With HSE06-D3(BJ)//r2SCAN+rVV10, we obtain for the etch reaction LaCl3(s) + 2 PEt3(g) → LaCl3(PEt3)2(g) of bulk LaCl3 (P63/m) (remark: only r2SCAN+rVV10 has a lab check's verdict) an overall reaction energy per atom removed of 1.08 eV.
Calculations on the reaction Ga* + 3 F* + 2 HCOOH(g) → GaF(HCOO)2(g) + 2 HF(g) at the added Ga atom (originally bonded to 6 F) on GaF3(01-12) plus one GaF3 unit (2.01 nm² cell) with ωB97M-V//r2SCAN+rVV10 (remark: r2SCAN+rVV10 missed its lab check on which materials etch) yield an overall reaction energy per atom removed of 2.24 eV.
With ωB97M-V//r2SCAN+rVV10, we obtain for the etch reaction TiO2(s) + 4 Htfac(g) → Ti(tfac)4(g) + 2 H2O(g) (tfac = trifluoroacetylacetonate) of solid TiO2 (P42/mnm) (remark: only r2SCAN+rVV10 has a lab check's verdict) an overall reaction energy per atom removed of 0.37 eV.
With ωB97M-V//r2SCAN+rVV10, we obtain for the etch reaction AgCl(s) + PMe3(g) → AgCl(PMe3)(g) of solid AgCl (Fm-3m) (remark: only r2SCAN+rVV10 has a lab check's verdict) an overall reaction energy per atom removed of 0.56 eV.
With r2SCAN+rVV10, we obtain for the reaction Zr* + 4 F* + CH3COOH(g) → Zr vacancy + ZrF3(CH3COO)(g) + HF(g) at a top Zr atom (originally bonded to 6 F; already out on the surface, 6.4 Å from its lattice site) on fluorinated (-111) surface of monoclinic ZrO2 with 18.0 F atoms per nm² (in a rebuilt form of the surface, 1.33 nm² cell) (remark: this method missed its lab check on which materials etch; the surface has many rebuilt forms, and lower ones may exist; the surface is metastable, as it has a lower form) an overall reaction energy per atom removed of 2.62 eV.
Calculations on the etch reaction Fe(s) + 2 HCl(g) + CO(g) → FeCl2(CO)(g) + H2(g) of bulk Fe (Im-3m) with r2SCAN+rVV10 (remark: not checked against measurements) yield an overall reaction energy per atom removed of -0.36 eV.
With ωB97M-V//r2SCAN+rVV10, we obtain for the etch reaction SnF4(s) + 4 CH3COOH(g) → Sn(CH3COO)4(g) + 4 HF(g) of solid SnF4 (I4/mmm) (remark: only r2SCAN+rVV10 has a lab check's verdict) an overall reaction energy per atom removed of 1.37 eV.
With rev-vdW-DF2//r2SCAN+rVV10, we obtain for the etch reaction 1/2 Al2O3(s) + 3 HCl(g) + DME(g) → AlCl3(DME)(g) + 1.5 H2O(g) (DME = 1,2-dimethoxyethane) of solid Al2O3 (R-3c) (remark: only r2SCAN+rVV10 has a lab check's verdict) an overall reaction energy per atom removed of 0.06 eV.
With r2SCAN+rVV10, we obtain for the etch reaction MnCl2(s) + NH3(g) → MnCl(NH2)(g) + HCl(g) of solid MnCl2 (R-3m) an overall reaction energy per atom removed of 3.62 eV.
With ωB97M-V//r2SCAN+rVV10, we obtain for the etch reaction 1/2 Y2O3(s) + 3 HCl(g) + 2 N2H4(g) → YCl3(N2H4)2(g) + 1.5 H2O(g) of solid Y2O3 (Ia-3) (remark: only r2SCAN+rVV10 has a lab check's verdict) an overall reaction energy per atom removed of -1.64 eV.
Calculations on the etch reaction FeF3(s) + 2 Hhfac(g) → FeF(hfac)2(g) + 2 HF(g) of bulk FeF3 (R-3c) with HSE06-D3(BJ)//r2SCAN+rVV10 (remark: only r2SCAN+rVV10 has a lab check's verdict) yield an overall reaction energy per atom removed of 1.42 eV.
With r2SCAN+rVV10, we obtain for the etch reaction CdF2(s) + 2 HBr(g) → CdBr2(g) + 2 HF(g) of solid CdF2 (Fm-3m) an overall reaction energy per atom removed of 1.15 eV.
Calculations on the reaction Zr* + 4 F* + 4 Htfac(g) → Zr vacancy + Zr(tfac)4(g) + 4 HF(g) (tfac = trifluoroacetylacetonate) at a top Zr atom (originally bonded to 6 F) on beta-ZrF4 (100) (1.54 nm² cell) with HSE06-D3(BJ)//r2SCAN+rVV10 (remark: r2SCAN+rVV10 missed its lab check on which materials etch) yield an overall reaction energy per atom removed of 2.97 eV.
With HSE06-D3(BJ)//r2SCAN+rVV10, we obtain for the reaction Al* + 3 F* + 3 SiI4(g) → Al vacancy + AlI3(g) + 3 SiFI3(g) at a top Al atom (originally bonded to 5 F) on α-AlF3 (11-20) (1.39 nm² cell) (remark: r2SCAN+rVV10 missed its lab check on which materials etch) an overall reaction energy per atom removed of 3.35 eV.
Calculations on the etch reaction CuCl2(s) + 2 Hacnac(g) → Cu(acnac)2(g) + 2 HCl(g) (acnac = 4-iminopent-2-en-2-olate) of solid CuCl2 (C2/m) with HSE06-D3(BJ)//r2SCAN+rVV10 (remark: only r2SCAN+rVV10 has a lab check's verdict) yield an overall reaction energy per atom removed of 1.66 eV.
With HSE06-D3(BJ)//r2SCAN+rVV10, we obtain for the reaction Ni* + 2 F* + 2 SiH4(g) → Ni vacancy + NiH2(g) + 2 SiH3F(g) at a top Ni atom (originally bonded to 5 F) on NiF2 surface with (110) orientation (1.20 nm² cell) (remark: r2SCAN+rVV10 missed its lab check on which materials etch; another spin state is close in energy) an overall reaction energy per atom removed of 4.82 eV.
Calculations on the reaction Sr* + 2 F* + 2 Hacnac(g) → Sr vacancy + Sr(acnac)2(g) + 2 HF(g) (acnac = 4-iminopent-2-en-2-olate) at a top Sr atom (originally bonded to 7 F) on SrF2 surface with (111) orientation (1.29 nm² cell) with ωB97M-V//r2SCAN+rVV10 (remark: r2SCAN+rVV10 missed its lab check on which materials etch) yield an overall reaction energy per atom removed of 6.69 eV.
Calculations on the reaction Sn* + 4 F* + 2 Htfac(g) → Sn vacancy + SnF2(tfac)2(g) + 2 HF(g) (tfac = trifluoroacetylacetonate) at a top Sn atom (originally bonded to 5 O and 1 F) on fluorinated (110)-oriented rutile SnO2 with a surface fluorine concentration of 9.3 atoms nm⁻² (1.29 nm² cell) with HSE06-D3(BJ)//r2SCAN+rVV10 (remark: r2SCAN+rVV10 missed its lab check on which materials etch; sensitive to the slab's thickness) yield an overall reaction energy per atom removed of 4.95 eV.
With r2SCAN+rVV10, we obtain for the reaction Y* + 3 F* + 2 Al(CH3)3(g) → YF(CH3)2(g) + 2 AlF(CH3)2(g) at the added Y atom (originally bonded to 6 F) on YF3(010) with one added YF3 unit (1.66 nm² cell) (remark: this method missed its lab check on which materials etch) an overall reaction energy per atom removed of 4.65 eV.
Calculations on the reaction Sc* + 3 F* + 2 iPrOH(g) → Sc vacancy + ScF(OiPr)2(g) + 2 HF(g) at a top Sc atom (originally bonded to 5 F) on 5-fold site on the ScF3(100) surface (1.62 nm² cell) with r2SCAN+rVV10 (remark: this method missed its lab check on which materials etch; includes a rearrangement of the surface; the vacancy's form may be peculiar to r2SCAN+rVV10) yield an overall reaction energy per atom removed of 6.43 eV.
Calculations on the etch reaction InF3(s) + 2 iPrOH(g) → InF(OiPr)2(g) + 2 HF(g) of solid InF3 (R-3c) with ωB97M-V//r2SCAN+rVV10 (remark: only r2SCAN+rVV10 has a lab check's verdict) yield an overall reaction energy per atom removed of 3.97 eV.
Calculations on the reaction Zr* + 4 F* + 4 SiH4(g) → Zr vacancy + ZrH4(g) + 4 SiH3F(g) at a top Zr atom (originally bonded to 6 F) on amorphous ZrF4 (1.39 nm² cell) with RPBE//r2SCAN+rVV10 (remark: r2SCAN+rVV10 missed its lab check on which materials etch; one site of one small amorphous model) yield an overall reaction energy per atom removed of 6.56 eV.
With HSE06-D3(BJ)//r2SCAN+rVV10, we obtain for the etch reaction CaO(s) + 2 HCl(g) + 2 CO(g) → CaCl2(CO)2(g) + H2O(g) of bulk CaO (Fm-3m) (remark: only r2SCAN+rVV10 has a lab check's verdict) an overall reaction energy per atom removed of 0.26 eV.
Calculations on the reaction Ni* + 2 HCl(g) + 2 PMe3(g) → NiCl2(PMe3)2(g) + H2(g) at the added Ni atom (originally bonded to 3 Ni) on Ni(111) with an adatom (1.30 nm² cell) with rev-vdW-DF2//r2SCAN+rVV10 (remark: not checked against measurements; another spin state is close in energy) yield an overall reaction energy per atom removed of -3.18 eV.